Simulation summary

| compound | space group | system | method | remark | result | measured |
|---|---|---|---|---|---|---|
| amorphous InGaZnO4 | - | O atom (bonded to 2 Ga and 1 Zn; to 1 In, 1 Ga and 1 Zn without the defect; 3.45 Å from the defect) at interstitial H (charge -1; as a hydroxyl; nearest metals Ga at 2.4 Å, In at 2.5 Å, In at 2.7 Å, In at 2.9 Å and In at 3.1 Å) | LAK on r2SCAN geometries | such values missed their lab check; a learned potential made the glass; metals trap two of the electrons, and in HSE06 such forms are almost never as stable as charge +1; includes a lasting rearrangement of the glass | quadrupole coupling C_Q of ¹⁷O 4.12 MHz | - |
| amorphous Al2O3 sandwiched between two Mo(110) electrodes | - | O atom (bonded to 3 Al at 1.75 to 1.85 Å; 3.2 Å into the amorphous Al2O3 from the electrode's outer plane) in a stack | DFT-r2SCAN | one small model of the interface; the stack has a lower, rebuilt form | Bader charge of O (ground state) -1.72 e; gain of electrons on the atom with a core hole (in the bands within about 1 eV of the Fermi level) 0.00 | - |
| amorphous phase of In-Ga-Zn-O with 3:1:1 cation stoichiometry | - | O atom (bonded to 4 In; 3.93 Å from the defect) at interstitial H (charge +1; as a hydroxyl; nearest metals In at 2.6 Å, In at 2.7 Å, Zn at 2.9 Å, In at 2.9 Å and In at 3.1 Å) | LAK on r2SCAN geometries | such values missed their lab check; a learned potential made the glass | quadrupole coupling C_Q of ¹⁷O 2.12 MHz | - |
| Si(111) surface with each topmost Si atom bonded to one H atom | - | etch step (*Si)GeI3 → *SiI + GeI2(g) (GeI2 leaving), simulation cell of 1.15 nm² | transition-state theory on HSE06-D3(BJ)//r2SCAN+rVV10 | r2SCAN+rVV10 missed its lab check on barriers | log10 of the rate constant of crossing the barrier in s⁻¹ (25 °C) -5.1; log10 of the rate constant of crossing the barrier in s⁻¹ (250 °C) 2.6; log10 of the rate constant of crossing the barrier in s⁻¹ (600 °C) 6.6 | - |
| a-SiO2 with an OH site density of 4.1 sites/nm² | - | reaction O-H* + TiI4 → O-TiI3* + HI, A = 1.45 nm² per cell | rev-vdW-DF2//r2SCAN+rVV10 | not checked against measurements; one patch of a glass that a learned potential made; the slab has a lower form | reaction energy (from the separated reactants to the adsorbed products) -0.69 eV; reaction energy (from the separated reactants to the separated products) -0.46 eV; desorption energy of the gaseous product 0.22 eV | - |
| Pt(MeCp)Me3 adsorbed on TiN(111), with a full layer of O in the places of the next N | - | molecularly adsorbed at 1.08 per nm² | vdW-DF2 | an idealized termination; a bond of the surface opens | shortest bond from adsorbate Pt to surface Ti 2.89 Å | - |
| Ga2Ni6Y3 | Im-3m | r2SCAN lattice parameters and atomic positions | PBEsol + Boltzmann transport with a constant mean free path | the same calculation in r2SCAN missed its lab check | apparent carrier density from the size of the mean Hall coefficient at 295 K 4.14 ×10²² cm⁻³; Hall mobility at 295 K per nm of mean free path 0.628 cm²/(V s) | - |
| Ir(111), with a quarter layer of O in fcc hollows (2×2) | - | intact adsorbed SiCl4, coverage 0.98 per nm² | r2SCAN on r2SCAN+rVV10 geometries | at best metastable, as a reacted form is lower | work function with the adsorbate 5.20 eV | - |
| vitreous Ta3N5 | - | reaction Ta-N + H2O → Ta-OH + H-N of one molecule with one Ta-N bond, one scissile bond of 2.06 Å selected for a low-lying transition state, with 6 N around the target Ta and 3 Ta around the leaving N, whose other bonds are at 103° and 119° to it | rev-vdW-DF2 on r2SCAN+rVV10 geometries | not checked against measurements; a learned potential made the glass; other bonds change too; the search is unsure in glasses with a metal | energy of the molecule beside the bond before it reacts (relative to the free gas and the empty glass) -0.56 eV | - |
| gas-phase dissociative ionization e⁻ + PGMEA → CH3CHOC(O)CH3⁺ + CH2OMe + 2 e⁻ | - | parent molecule: 1-methoxy-2-propyl acetate | ωB97M-V//ωB97X-D3(BJ) | - | thermochemical threshold energy at 0 K 10.14 eV | - |
| NiAl | Pm-3m | Ge on Ni's site | PBEsol + defect scattering theory | not checked against measurements | residual resistivity in the dilute limit 4.26 μΩ cm per at.% | - |
| gaseous Sb(OH)⁺ | - | doublet, cation of: hydroxoantimony | ωB97X-D3(BJ) | - | zero-point energy 0.328 eV | - |
| CHC(ads) → C2(ads) + H(ads) on Ru(0001) at an O precoverage of 3.9 nm⁻² | - | in-plane cell area 1.02 nm² | harmonic transition-state theory on optB88-vdW//rev-vdW-DF2 | the same calculation in rev-vdW-DF2 missed its lab check on clean surfaces' barriers; the layer rearranges into a higher form than its reference, and a lower one may exist | log10 of the forward rate constant in s⁻¹ (200 °C) -0.9; log10 of the forward rate constant in s⁻¹ (300 °C) 1.6; log10 of the forward rate constant in s⁻¹ (400 °C) 3.4; log10 of the backward rate constant in s⁻¹ (300 °C, per site at unit coverages) 7.8 | - |
| freestanding (011)-oriented HfO2 thin film 8 cation layers thick, cut from the ferroelectric orthorhombic Pca2_1 phase | - | top and bottom surfaces each with 3 adsorbed HF per 37 Å² cell, polar direction c | r2SCAN+rVV10 | not checked against measurements | mean bond length in cation layer 1 (counted from the polarization's positive face) 2.085 Å; mean bond length in cation layer 2 (counted from the polarization's positive face) 2.120 Å; mean bond length in cation layer 3 (counted from the polarization's positive face) 2.122 Å; mean bond length in cation layer 4 (counted from the polarization's positive face) 2.119 Å; mean bond length in cation layer 5 (counted from the polarization's positive face) 2.116 Å; mean bond length in cation layer 6 (counted from the polarization's positive face) 2.121 Å | - |
| isolated neutral V–Cu diatomic system | - | lowest state found, head-on (180° c.m. scattering), c.m. energies | scalar-relativistic CCSD(T) | not checked against measurements | distance of closest approach (at 1 eV) 1.779 Å; distance of closest approach (at 3 eV) 1.642 Å; distance of closest approach (at 10 eV) 1.410 Å; distance of closest approach (at 100 eV) 0.935 Å; distance of closest approach (at 300 eV) 0.715 Å; distance of closest approach (at 1000 eV) 0.518 Å | - |
| otherwise clean Si(001)-2×1, with one P atom just under the site | - | reaction SiH2Cl* → SiH2* + Cl* (decomposition of an adsorbed fragment; the group's Cl moves to a surface Si atom that is three or more bonds from its site, and its Si atom bonds to a surface Si atom that is two bonds from its site) at the two atoms of one dimer (Si-SiH2Cl and Si-Cl), 2.36 nm² cell | HSE06-D3(BJ)//r2SCAN+rVV10 | not checked against measurements; its electronic state is in doubt | reaction energy (to the product, at the best site found) -0.98 eV | - |
| Al(EtCp)(CH3)2 adsorbed on Al/Ir-terminated IrAl(110) | - | - | detailed balance with unit sticking on r2SCAN+rVV10//rev-vdW-DF2 | the same calculation in rev-vdW-DF2 missed its lab check on binding energies | log10 of the desorption rate constant in s⁻¹ (200 °C) -17.9; log10 of the desorption rate constant in s⁻¹ (300 °C) -11.0; log10 of the desorption rate constant in s⁻¹ (400 °C) -6.2 | - |
| gas-phase electron-impact dissociative ionization e + Rh(CO)2(NO) → Rh(CO)(NO)⁺ + CO + 2e | - | - | CCSD(T)//ωB97X-D3(BJ) | not checked against measurements; some of this molecule's thresholds have a large triples correction; spin-contaminated | thermochemical threshold energy at 0 K 9.74 eV | - |
| monoclinic (P21/c) Hf0.5Zr0.5O2 | - | stress-free, one quasi-random Hf16Zr16O64 cell | DFT-r2SCAN | not checked against measurements | energy relative to the polar Pca21 phase -55.7 meV per formula unit | - |
| hydroxylated β-Ga2O3(010) (initially 5.8 terminal and 5.8 bridging OH/nm²) with 8.7 OH/nm² replaced by Br | - | reaction OH(surface) + HBr(g) → Br(surface) + H2O(g), surface area of 1.37 nm² per cell | rev-vdW-DF2//r2SCAN+rVV10 | not checked against measurements; a rebuilt layer, which a real surface needn't reach | mean reaction energy (from zero up to this coverage) -0.24 eV; mean reaction energy (from 5.8 per nm² up to this coverage) 0.17 eV | - |
| one Rh atom on a free-standing trigonal-prismatic (1H) WS2 monolayer missing one S atom from its upper face | - | as adsorbed, incident from above | r2SCAN+rVV10 | - | Bader charge of Rh -0.15 e; Hirshfeld moment of Rh 0.78 μB; net spin moment 1 μB; shortest Rh-W distance 2.56 Å | - |
| freestanding (100)-oriented cubic fluorite CeO2 (Fm-3m) film 7 cation layers thick | - | unpassivated | one-shot HSE06 on r2SCAN+rVV10 orbitals and geometries | not checked against measurements; the k-mesh can miss a band edge | ionisation energy (mean of both faces) 7.78 eV | - |
| hydroxylated tetragonal SrTiO3(001), SrO-ended, with 3.3 OH that bridge two Sr and 3.3 lattice OH per nm² | - | surface O atom (bonded to Ti and 4 Sr; 1.6 Å below the surface's top heavy atom; one of 4 alike) | r2SCAN on r2SCAN+rVV10 geometries | the real surface's full reconstruction is left out; the surface is metastable, as it has a lower form | Bader charge of O (ground state) -1.30 e; Bader charge of O (with the core hole, counting its charge) -0.81 e | - |
| zirconium disilicide | Cmcm | (131) slab, outer planes as cut: Zr/Si/Si/Zr at depths of 0.0/0.1/1.9/2.0 Å, axes: 3.7 × 14.8 × 3.7 Å | optB88-vdW//rev-vdW-DF2 | not checked against measurements | work function 3.6 eV | ZrSi2 (Cmcm): work function 3.9 eV |